Simulation summary

According to PET-OMat-S (machine-learned potential), MoWSi2Ge2 (Cmmm) has an enthalpy of mixing ΔH_mix from the Cmmm end members MoSiGe and WSiGe of 0.453 meV atom⁻¹.